compound, space group, case, functional, remark, result
Ru2Al3, I4/mmm, "Na on the Al site (NaAl), lowest of the nonequivalent sites, elemental-reference or zero-vacancy-energy bounds for the rich limits, equilibrium with other compounds disregarded", r2SCAN, not checked against measurements, "defect formation energy of dissolved Na, Ru-rich chemical potentials, bulk Na reference 2.44 eV; defect formation energy of dissolved Na, Al-rich chemical potentials, bulk Na reference 3.72 eV"
bare Al(111), -, "C atom (in C12H10Co2O6; bonded to C, O and Co, and to Al of the surface; one of 2 alike) of reacted dicobalt hexacarbonyl tert-butylacetylene (rearranged), coverage 0.91 per nm²", PBEsol ΔSCF on r2SCAN+rVV10 geometries, not checked against measurements; other products may be lower, "core-level C 1s binding-energy shift (relative to C bonded to O and Co in gaseous CCTBA, a mean over 6 such atoms, after adding the adsorbate-free surface's work function) -3.99 eV"
TaSi2, P6222, "Cd migration by the vacancy mechanism, on Si's site, paired with a vacancy of Si", r2SCAN, this method missed its lab check, activation energy for diffusion with a frozen-in vacancy concentration 0.81 eV
baddeleyite-type HfO2, -, "N interstitial complexed with Ti on the Hf site (N_i–Ti_Hf), spin state with total moment 0 μB for defect charge -1 and 1 μB for defect charge -2, metastable form of the defect at charge -2", HISS, one charge is never the lowest (negative U); such values missed their lab check, vertical emission energy for radiative capture of an electron by the defect in charge state -1 0.99 eV; E_abs for electron photoemission to the conduction band from q = -2 (vertical) 3.33 eV
atomic Cl adsorbed on Si-terminated CoSi2(111) precovered with 6.3 I per nm², -, 1.12 nm² cell, RPBE//rev-vdW-DF2, the same calculation in rev-vdW-DF2 missed its lab check on clean surfaces; the layer has a lower arrangement that the search missed, E_ads (negative if bound) -2.36 eV; change in adsorption energy relative to the clean surface (positive = weaker binding) 0.39 eV
oxygen-vacancy–nitrogen complex near the interface of o-HfO2(100) grown on a-SiO2, -, "0.3 Å from interface 1, on the orthorhombic HfO2 side", r2SCAN, one site in one model; a metastable level in HSE06; the same calculation in HSE06 missed its lab check, trap level Et(0/-1) referenced to EV of orthorhombic HfO2 1.45 eV
WC, P-6m2, "Zn migration by the vacancy mechanism, on C's site, paired with a vacancy of C", r2SCAN, -, Bader charge on Zn in the most stable configuration -0.44 e; magnetic moment of Zn in the lowest-energy state 0 μB; ground-state relaxation volume 9.5 Å^3; shortest Zn-W distance in the lowest-energy state 2.31 Å; shortest Zn-C distance in the lowest-energy state 2.84 Å
"amorphous multicomponent oxide with In, Ga and Zn cations in a mole ratio of 4:1:1", -, "O atom (bonded to 2 Ga and 1 Zn; 3.83 Å from the defect) at interstitial H (charge -1; as a hydroxyl; nearest metals Zn at 2.3 Å, In at 2.6 Å, In at 2.6 Å, Zn at 2.9 Å and In at 3.0 Å)", LAK on r2SCAN geometries, "such values missed their lab check; a learned potential made the glass; it may ionize in a larger cell; metals trap two of the electrons, and in HSE06 such forms are almost never as stable as charge +1", ¹⁷O NMR quadrupolar coupling parameter C_Q 5.59 MHz